[RPBE//rev-vdW-DF2] conversion of the SiI2OC(CH3)(CHC(CH3)(O)) adsorbate to acetylacetonate and SiI2 adspecies at the Si-terminated (011) face of IrSi (Miller indices for a unit cell with b < a < c), acac: acetylacetonate (remark: not checked against measurements): ΔE_rxn (species adsorbed separately) = -0.04 eV